| Formula | Case | Theory | Remark | log10(k_∞/cm³ molecule⁻¹ s⁻¹) at 100 °C | log10(k_∞/cm³ molecule⁻¹ s⁻¹) at 200 °C | log10(k_∞/cm³ molecule⁻¹ s⁻¹) at 300 °C | log10(k_∞/cm³ molecule⁻¹ s⁻¹) at 400 °C |
|---|---|---|---|---|---|---|---|
| exchange reaction TiBr4(g) + SiH2Cl2(g) → TiHBr3(g) + SiHBrCl2(g) | - | transition-state theory with Eckart tunneling on PW6B95-D3(BJ)//ωB97X-D3(BJ) | not checked against measurements; part of the path wasn't followed, so the barrier may be higher | -29.0 | -25.9 | -24.0 | -22.5 |
| homogeneous gas reaction PtCl2(CO)2 + SiCl3 → PtCl(CO)2 + SiCl4 (abstraction route) | - | transition-state theory with Eckart tunneling on r2SCAN-D4//ωB97X-D3(BJ) | not checked against measurements; overstated, as the saddle lies below the reactants; strong spin-orbit coupling is left out | -11.4 | -12.2 | -12.7 | -13.0 |
| the gas-phase silylation Ru(C2H5)Cp(CO)2 + SiH4 → Ru(C2H5)(SiH3)(CO)2 + CpH | - | transition-state theory with Eckart tunneling on PW6B95-D3(BJ)//ωB97X-D3(BJ) | not checked against measurements | -39.1 | -33.8 | -30.2 | -27.6 |
| gas-phase reaction MoO2Br2 + Si(CH3)(OSiH3)3 → MoO2(CH3)Br + SiBr(OSiH3)3 | second reactant: a molecular model of a methyl; surface modeled: a low-k organosilicate | transition-state theory with Eckart tunneling on PBE0-D3(BJ)//ωB97X-D3(BJ) (ωB97X-V for some structures) | not checked against measurements; another of the model's groups binds in the highest saddle, which may lie too low | -41.0 | -35.9 | -32.5 | -30.1 |
| vapor-phase NH3 addition to CrO2Cl2 producing CrO(NH2)(OH)Cl2 | - | transition-state theory with Eckart tunneling on PBE0-D3(BJ)//ωB97X-D3(BJ) | not checked against measurements; may be far slower at low pressure | -31.8 | -28.0 | -25.4 | -23.6 |
| gas-phase reaction Si(CH3)2(N(CH3)2)2 + cyclo[NHSiH2NHSiH2] → Si(CH3)2(N(CH3)2)(cyclo[NSiH2NHSiH2]) + HN(CH3)2 | second reactant: a molecular model of a silazane ring of two Si; surface modeled: silicon nitride | transition-state theory with Eckart tunneling on ωB97M-V//ωB97X-D3(BJ) | not checked against measurements; a structure keeps a stray imaginary mode | -32.2 | -28.8 | -26.6 | -25.0 |
| protonolysis reaction AlH(CH3)2(g) + HCOOH(g) → Al(HCOO)(CH3)2(g) + H2(g) | - | transition-state theory with Eckart tunneling on PW6B95-D3(BJ)//ωB97X-D3(BJ) | the same calculation in ωB97M-V missed its lab check on rates; in ωB97M-V at 300 °C it's limited by collisions, so only an upper bound; part of the path wasn't followed, so the barrier may be higher; overstated, as the saddle lies below the reactants | -9.4 | -9.3 | -9.3 | -9.2 |
| gas-phase reaction Si(CH3)3(OCH3) + Si(OH)(NH2)3 → Si(CH3)3(OSi(NH2)3) + CH3OH | second reactant: a molecular model of a silanol on nitride; surface modeled: silicon nitride | transition-state theory with Eckart tunneling on ωB97M-V//ωB97X-D3(BJ) | not checked against measurements | -31.8 | -28.6 | -26.6 | -25.1 |
| the gas-phase reaction Hf(MeCp)2(CH3)2 + cyclo[OSiH2OSiH2] → Hf(OSiH2OSiH2CH3)(MeCp)2(CH3) | second reactant: a molecular model of a siloxane ring of two Si; surface modeled: silica | transition-state theory with Eckart tunneling on ωB97M-V//ωB97X-D3(BJ) | not checked against measurements; overstated, as the saddle lies below the reactants | -17.1 | -17.0 | -16.9 | -16.8 |
| vapor-phase CH3OH addition to VOCl3 producing V(CH3O)(OH)Cl3 | - | transition-state theory with Eckart tunneling on ωB97M-V//ωB97X-D3(BJ) | not checked against measurements; may be far slower at low pressure | -31.8 | -28.2 | -25.8 | -24.0 |
| vapor-phase H2O addition to CrO2Cl2 producing CrO(OH)2Cl2 | - | transition-state theory with Eckart tunneling on r2SCAN-D4//ωB97X-D3(BJ) | not checked against measurements; may be far slower at low pressure | -28.6 | -25.5 | -23.5 | -22.0 |
| W(CO)5 + SiH2Cl2 → W(SiH2Cl)Cl(CO)5 (gas phase, oxidative addition) | - | transition-state theory with Eckart tunneling on PW6B95-D3(BJ)//ωB97X-D3(BJ) (ωB97X-V for some structures) | the same calculation in ωB97M-V missed its lab check on rates; overstated, as the saddle lies below the reactants; may be far slower at low pressure | -14.6 | -14.7 | -14.7 | -14.7 |
| the gas-phase reaction MoF6 + SiH3NHSiH3 → Mo(N(SiH3)2)F5 + HF | second reactant: a molecular model of an imide bridge; surface modeled: silicon nitride | transition-state theory with Eckart tunneling on PW6B95-D3(BJ)//ωB97X-D3(BJ) | not checked against measurements | -27.0 | -24.6 | -22.9 | -21.7 |
| exchange reaction RuF5(g) + SiH2Cl2(g) → RuHF4(g) + SiHCl2F(g) | - | transition-state theory with Eckart tunneling on r2SCAN-D4//ωB97X-D3(BJ) | not checked against measurements; overstated, as the saddle lies below the reactants | -9.6 | -9.7 | -10.2 | -10.9 |
| the gas-phase oxidative addition PtCl2(CO) + CH3CH2I → Pt(C2H5)Cl2I(CO) | - | transition-state theory with Eckart tunneling on PW6B95-D3(BJ)//ωB97X-D3(BJ) | the same calculation in ωB97M-V missed its lab check on rates; may be far slower at low pressure; the pair may be trapped as a complex; backside and radical paths weren't searched | -15.3 | -15.2 | -15.2 | -15.1 |
| exchange reaction Ga(CH3)3(g) + SiH2Cl2(g) → Ga(CH3)2Cl(g) + SiH2ClCH3(g) | - | transition-state theory with Eckart tunneling on r2SCAN-D4//ωB97X-D3(BJ) | not checked against measurements | -27.6 | -24.9 | -23.1 | -21.8 |